{"compound": "scheelite-type lead tungstate", "space_group": "I41/a, no. 88", "system": "(001) surface, film 14.9 angstroms in thickness", "method": "PBE0@PBE", "EA [eV]": 3.17}
{"compound": "Mn2AlAs", "space_group": "P21", "system": "(100) surface, 14.1 Å film", "method": "DFT (r2SCAN)", "remark": "doubtful", "electron work function [eV]": 4.27}
{"compound": "IrPt", "system": "slab cut parallel to the (010) plane, about 8 Å thick, with silver in place of the outermost iridium", "method": "DFT-PBEsol", "electronic DOS in a window of about ±0.2 eV centered on the Fermi energy [states/eV per atom]": 1.096}
{"compound": "rocksalt titanium carbide", "space_group": "Fm-3m, no. 225", "system": "(001) surface, film 6.4 angstroms in thickness", "method": "DFT-PBEsol", "specific surface energy [J m⁻²]": 1.95, "lab value": "TiC (Fm-3m): mean surface energy 1.19 J/m² (polycrystal)"}
{"compound": "Li15Si4", "space_group": "I-43d, no. 220", "system": "neutral missing lithium atom (V_Li) (13-fold site), 38-atom simulation cell", "method": "PBE+D4", "remark": "doubtful", "electronic DOS in a window of about ±0.4 eV centered on the Fermi energy [states/eV per atom]": 0.300}
{"compound": "Sc2CO", "space_group": "R-3m, no. 166", "system": "neutral missing carbon atom (V_C), 28-atom simulation cell", "method": "DFT (r2SCAN)", "electronic DOS in a window of about ±0.4 eV centered on the Fermi energy [states/eV per atom]": 0.182}
{"compound": "Ti2PtPdSi2", "space_group": "Pmn21, no. 31", "system": "(100) surface, film 5.7 angstroms in thickness", "method": "DFT-PBEsol", "electron work function [eV]": 4.28}
{"compound": "Co2PAs", "space_group": "Pmn21", "method": "SevenNet-l3i5 (machine-learned potential)", "minimum optical phonon frequency ω_min at the Γ point (imaginary modes negative) [cm⁻¹]": 124.1}
{"compound": "HfZr2TiS8", "system": "sheet", "method": "SevenNet-0 (machine-learned potential)", "formation energy [eV per atom]": -1.45}
{"compound": "ordered Mg0.25Zn0.75O", "space_group": "P-43m, no. 215", "system": "neutral missing zinc atom (V_Zn), 32-atom simulation cell", "method": "DFT (LDA)", "M_tot per cell [Bohr magnetons]": 2, "maximum local spin moment [Bohr magnetons]": 0.299}
{"compound": "ordered Sc0.5Al0.5N", "space_group": "P4/mmm, no. 123", "system": "neutral missing nitrogen atom (V_N) (next to 4 Al and 2 Sc), 32-atom cell, μi = μi(pure element)", "method": "PET-OMat-S (machine-learned potential)", "E_form [eV]": 3.13}
{"compound": "β-SrSi2", "space_group": "I41/amd", "system": "(110) surface, 4.7 Å film", "method": "DFT-PBE", "electron work function [eV]": 2.95}